DFT results

When the reaction Ru(tmm)(CO)3 → Ru(tmm)(CO)2* + CO* (Ru(tmm)(CO)3 = tricarbonyl(trimethylenemethane)ruthenium) at a full inhibitor layer of butanethiol (bound by BuSH → C4H9S* + ½ H2; 6.1 per nm²) on clean (111) facet of Cu (1.48 nm² surface unit cell) is calculated with optB88-vdW//r²SCAN+rVV10 (remark: not checked against measurements; a structure isn't fully relaxed; a surface atom is drawn up, over an unknown barrier; from a constrained structure, not a true saddle; the inhibitors move aside, over an unknown barrier), the transition-state energy relative to the separated reactants is 3.43 eV, the ΔE‡ (from the adsorbed state) is 3.86 eV and the change in transition-state energy due to the inhibitor (inhibited − uninhibited, most favorable site on each) is 3.47 eV.
When a freestanding (110)-oriented film of rocksalt MgO (Fm-3m, 16 cation layers thick) (zero adsorbate coverage) is calculated with r²SCAN on r²SCAN+rVV10 geometries (remark: not checked against measurements), the surface formation energy (mean of both faces) is 2.5 J m⁻², the energy relative to the bulk rock salt (Fm-3m) phase is 243.5 meV per cation and the abs(E_vac(top face) − E_vac(bottom face)) is 0.00 eV.